Simulation summary

AgGa2Al9 (No. 123)
functional: r²SCAN
Bader partial charge averaged over Ag sites: -0.83 e
Bader partial charge averaged over Ga sites: -0.54 e
Bader partial charge averaged over Al sites: 0.21 e

Nb2CoPt (No. 123)
functional: r²SCAN
Bader partial charge averaged over Nb sites: 0.97 e
Bader partial charge averaged over Co sites: -0.33 e
Bader partial charge averaged over Pt sites: -1.61 e

Rb2Hg2PtBr8 (No. 12)
functional: r²SCAN+rVV10
Bader partial charge averaged over Rb sites: 0.86 e
Bader partial charge averaged over Hg sites: 0.72 e
Bader partial charge averaged over Pt sites: 0.32 e
Bader partial charge averaged over Br sites: -0.43 e

Ba3ScRu2O9 (No. 164)
functional: r²SCAN
Bader partial charge averaged over Ba sites: 1.58 e
Bader partial charge averaged over Sc sites: 2.07 e
Bader partial charge averaged over Ru sites: 1.96 e
Bader partial charge averaged over O sites: -1.19 e

Cr3Ni6Rh2 (No. 2)
functional: r²SCAN
Bader partial charge averaged over Cr sites: 0.77 e
Bader partial charge averaged over Ni sites: -0.23 e
Bader partial charge averaged over Rh sites: -0.47 e

Zr6Fe2Zn (Immm)
functional: r²SCAN
Bader partial charge averaged over Zr sites: 0.87 e
Bader partial charge averaged over Fe sites: -1.92 e
Bader partial charge averaged over Zn sites: -1.38 e

BaY4S6 (No. 63)
functional: r²SCAN
Bader partial charge averaged over Ba sites: 1.48 e
Bader partial charge averaged over Y sites: 1.88 e
Bader partial charge averaged over S sites: -1.50 e

α-Gd2NCl3
functional: r²SCAN
Bader partial charge averaged over Gd sites: 2.01 e
Bader partial charge averaged over N sites: -1.71 e
Bader partial charge averaged over Cl sites: -0.77 e

Nd2Ni2Cd (No. 127)
functional: r²SCAN
Bader partial charge averaged over Nd sites: 1.31 e
Bader partial charge averaged over Ni sites: -0.99 e
Bader partial charge averaged over Cd sites: -0.63 e

Ca3Pt3In (No. 63)
functional: r²SCAN
Bader partial charge averaged over Ca sites: 1.39 e
Bader partial charge averaged over Pt sites: -1.46 e
Bader partial charge averaged over In sites: 0.23 e

Sc2Ru5SiB2 (No. 127)
functional: r²SCAN
Bader partial charge averaged over Sc sites: 1.58 e
Bader partial charge averaged over Ru sites: -0.56 e
Bader partial charge averaged over Si sites: 0.34 e
Bader partial charge averaged over B sites: -0.35 e

Zr4Ir2In5 (No. 10)
functional: r²SCAN
Bader partial charge averaged over Zr sites: 1.48 e
Bader partial charge averaged over Ir sites: -1.81 e
Bader partial charge averaged over In sites: -0.46 e